Compound  Space group  Theory  Result
LiMgFeO3  C2  HSE06  computed maximum bandgap in the neighbourhood of the Fermi energy 3.517 eV; computed HOMO-LUMO energy gap ΔE_HL 3.517 eV; largest atomic spin magnetic moment 4.141 μB
InSiTe3  P-31m  HSE06  computed maximum bandgap in the neighbourhood of the Fermi energy 0.960 eV; computed HOMO-LUMO energy gap ΔE_HL 0.960 eV